First-principles data

a-Al$_{2}$O$_{3}$/a-In$_{3}$GaZn$_{2}$O$_{8}$ interface with a nearby oxygen vacancy, 5.4 Å into the amorphous In3GaZn2O8 from interface 1, at a site bonded to 3 In + 1 Zn
functional: r2SCAN meta-GGA
remark: one site in one model; one charge is only metastable; the glass itself may hold the carrier; a nearby site is lower; a lower state of another sort isn't counted; not converged with the cell's size; a lower structure may be missing; the same calculation in HSE06 missed its lab check
trap energy E$_{T}$ − E$_{V}$ for the +2/0 transition, with respect to the a-In$_{3}$GaZn$_{2}$O$_{8}$ valence band: 1.52 eV

Sn_In with added H near the a-HfO$_{2}$/a-In$_{3}$GaZn$_{2}$O$_{8}$ interface, 1.5 Å into the amorphous In3GaZn2O8 from interface 1
functional: TASK
remark: one site in one model; one charge is only metastable; the same calculation in HSE06 missed its lab check
trap energy E$_{T}$ − E$_{V}$ for the +2/+1 transition, with respect to the a-In$_{3}$GaZn$_{2}$O$_{8}$ valence band: 2.31 eV